DFT results

r²SCAN gives the (10-10) surface of AgZn2 in P63/mmc (13.1 Å film) (remark: doubtful) a DOS within ~0.2 eV of EF of 0.321 states/eV per atom.
GGA-PBEsol gives a film with its surfaces parallel to the (10-10) planes of MoC (about 8 Å thick, with P for the outermost C) an average nearest-neighbor distance of 2.170 Å, a thickness between the outermost atoms of 7.617 Å and a shortest interatomic distance between a substituted site and the remainder of the film of 2.478 Å.
optB88-vdW gives Fe4Mn3Pt in P4/mmm (remark: doubtful: it includes the strain energy of another functional's geometry) a ΔHf of 0.1 eV/atom.
r2SCAN+D3(BJ) gives a tantalum dopant on a niobium site (Ta_Nb) (site 1 of 2) in 1T''-NbTe2 (1 in 9) a unit cell dimension a of 14.69 Å, a b-axis lattice constant of 3.662 Å, a cell length c of 9.405 Å, an avg. dopant–NN distance (6 neighbors) of 2.833 Å and a relative change in volume per atom of 0.064 %.
PET-OMAD-S (machine-learned potential) predicts that Ge3SnSi2N8 in R-3m has a cell volume per atom of 10 Å³ per atom.
HSE predicts that the InAlPAs(11-20) surface in R3m (10.1 Å film) has an E_vac − E_CBM of 4.1 eV.
PET-MAD-S 1.6 (machine-learned potential) predicts that ZrPtSi2 in Pmn21 (remark: without LO-TO splitting) has a highest optical phonon frequency at Γ of 382 1/cm.
RPBE gives SnSiGe4N8 in C2/m a me* of 0.21 m₀.
PW91 predicts that the (110) surface of CdZnTe2 in I-42d (6.7 Å film) (remark: doubtful: it includes the strain energy of another functional's geometry) has a surface energy of 0.2 J m⁻².
PBE+D3(BJ) predicts that a two-dimensional crystal of In2Sb2Se3Te3 in Cm (2 layers) has an energy of cleavage of 0.4 J m⁻².
GGA-PBE gives a neutral cesium vacancy defect (Vac_Cs) (site 1 of 3) in Cs3SbAsI9 in P3m1 (28-atom cell) a net μ_spin per cell of 0.919 μ_B and a largest single-site spin moment (m_max) of 0.076 μ_B.
HSE06+D3(BJ) predicts that the alpha-quartz SiO2(0001) surface in P3121 (16.4 Å film) has a calculated band gap of 5.6 eV. Experimentally, bulk SiO2 (quartz, P3121) has a band gap of 9.0 eV (approximate).
GGA-PBE gives the TiPd2Zn(110) surface in P4/mmm (4.6 Å film) a WF of 3.9 eV.
GGA-PBEsol predicts that the LiCaGaAs2(11-20) surface in P3m1 (4.2 Å film) has an E_vac − E_CBM of 3.0 eV.
GGA-PBEsol predicts that a neutral germanium vacancy defect (Vac_Ge) in GeSi7 in Pm (32-atom cell) (remark: doubtful) has a net μ_spin per cell of 0.222 μ_B and a largest single-site spin moment (m_max) of 0.042 μ_B.
r²SCAN gives the 6H-ZnS(10-10) surface (10.8 Å film) an E_vac − E_CBM of 3.7 eV. When ZnS (phase not stated) is measured, the electron affinity is 3.9 eV (300 K).
PW91 gives a film with its surfaces parallel to the (001) planes of CoAl5 (about 13 Å thick ({111} on the underlying cubic axes)) a DOS within ~0.2 eV of EF of 0.533 states/eV per atom.
rev-vdW-DF2 gives a sulfur dopant on a nitrogen site (S_N) in HfN in P63/mmc (under -3% of biaxial strain in the (0001) plane, 1 in 18) a DOS within ~0.4 eV of EF of 0.300 states/eV per atom.
r²SCAN predicts that the h-TiAl2(010) surface (12.1 Å film) has a WF of 4.3 eV.
revPBE predicts that Sr2HfZrO6 in I4/m (remark: doubtful: the cell and its end members may not have kept one structure) has a formation energy referenced to the I4/mcm phases of SrZrO3 and SrHfO3 of -0.043 meV atom⁻¹.
GGA-PBE predicts that the AuCuSn2(11-20) surface in P-3m1 (8.6 Å film) has a WF of 4.4 eV.
GGA-PBEsol gives the (10-10) surface of PtAu in R-3m (4.1 Å film) a WF of 5.6 eV.
PBE+D3 predicts that a two-dimensional crystal of Pb3SnI8 has an ionization potential of 5.9 eV.
GGA-PBEsol gives HfTiSi4 in F222 a DOS within ~0.2 eV of EF of 0.339 states/eV per atom.
PBE+D3(BJ) predicts that a two-dimensional crystal of Ga2SeS in P-3m1 (4 layers) has an average nearest-neighbor distance of 2.409 Å, a thickness between the outermost atoms of 28.30 Å and a mean spacing of neighbouring layers of 7.888 Å.
GGA-PBE predicts that a neutral antimony vacancy defect (Vac_Sb) in In2SbAs in P-4m2 (under +2% of biaxial strain in the (001) plane, 32-atom cell) (remark: doubtful) has a net μ_spin per cell of 0.202 μ_B and a largest single-site spin moment (m_max) of 0.018 μ_B.
LDA predicts that a phosphorus dopant on a selenium site (P_Se) in PdTeSe in P3m1 (1 in 9) has a unit cell dimension a of 3.868 Å, a cell length c of 4.800 Å, an avg. dopant–NN distance (3 neighbors) of 2.453 Å and a relative change in volume per atom of -1.173 %.
GGA-PBE gives a bismuth dopant on a molybdenum site (Bi_Mo) (site 2 of 2) in MoN in P63/mmc (1 in 16) a unit cell dimension a of 2.888 Å, a cell length c of 11.62 Å, an avg. dopant–NN distance (6 neighbors) of 2.435 Å and a relative change in volume per atom of 3.789 %.
GGA-PBEsol predicts that HfZrO4 in C2/m has a unit cell dimension a of 11.28 Å, a b-axis lattice constant of 3.987 Å and a cell length c of 7.975 Å.
SCAN predicts that the Ga2Al3Sb5(100) surface in Imm2 (8.7 Å film) has an ionization potential of 4.9 eV.
PET-MAD-S 1.6 (machine-learned potential) gives the Cu2SnS3(010) surface in Cc (11.4 Å film) a surface energy of 0.5 J m⁻².
r2SCAN+D3(BJ) predicts that a two-dimensional crystal of MoW3S8 in R3m (2 layers) (remark: doubtful) has an E_vac − E_CBM of 4.1 eV.